Computed values

Calculations on BaMgS2 (Pmmn) with DFT-HSE06 yield an average volume per atom of 25.4 A^3/atom. With DFT (LDA), we obtain for a neutral Bi-on-La antisite in monoclinic Rb2LaBiSe4 (No. 10) (32-atom cell, from the pure elements) (remark: doubtful: it includes the strain energy of another functional's geometry) an E_f of 4.07 eV.